CdHg2STe2 (space group Cmc2_1), (010)-oriented surface, 7.7 Å thick
functional: PET-OMat-S (machine-learned potential)
specific surface energy: 0.13 J m⁻²

CaRhBi (space group Pnma)
functional: HSE06
calculated band gap E_g: 0.00 eV